Computed values

| Compound | Symmetry | System | lab value | Functional | Remark | Result |
|---|---|---|---|---|---|---|
| Nb3CN2 (001) surface | Immm, orthorhombic | 18.8 Å thick film | - | GGA-PBE | doubtful: it includes the strain energy of another functional's geometry | surface formation energy 1.79 J/m² |
| Hf2ZrS6 | C2/m, monoclinic | nanosheet, layer count 2 | - | HSE06@PBE | - | calculated energy band gap 2.02 eV |
| hexagonal Li3Sb | P63/mmc | - | density 2.98 g/cm³ (α, from unit cell), a = 4.71, c = 8.326 Å (α, Na3As type, high-temperature phase, above 923 K) | GGA-PBEsol | - | mass per unit volume 3.049 g/cc; mean nearest-neighbour distance 2.688 Å; a 4.654 Å; c-axis length 8.278 Å; mean bond length at the Li site for 9-fold coordination 2.934 Å |
| GeSi2N4 | P21/m | - | - | GGA-PBEsol | - | calculated energy band gap 3.44 eV |